compound, theory, remark, result
cubic GeTe(100) on cubic CrN(100), r2SCAN+rVV10, -, W_sep 1.03 J/m^2; shortest interatomic distance across the interface 2.80 Å; interface dipole barrier 0.02 eV
cubic TaN(100) on chalcopyrite AgInTe2(001), r2SCAN+rVV10, this method failed a lab check: work of separation, W_sep 1.00 J/m^2